First-principles data

Compound & Case & Functional & Remark & Minimum interatomic distance between C of the adsorbed molecule and Mo of the substrate surface [Å] & z(Mo, precursor) − z(top heavy atom, undisturbed layer) [Å] & Bader net charge of the adsorbate [e] \\
\hline
bare Mo(110) slab & Mo(CO)6 adsorbed on a full inhibitor layer of 1,2,4-triazole (bound by triazole → C2H3N3*; 2.6 per nm²), less one molecule per cell,, 1.54 nm² cell & r2SCAN+rVV10 & the adsorbed molecule has taken so much charge that it has all but reacted & 2.04 & 0.4 & -3.37 \\